DFT results

| Formula | Space group | Method | Remark | Alloy formation enthalpy from the P4/mmm parent compounds Ti3Fe2Zn and Ti3Co2Zn [meV/atom] |
|---|---|---|---|---|
| Ti6FeCo3Zn2 | I4mm | DFT (PBEsol) | doubtful: the cell and its end members may not have kept one structure | 1.130 |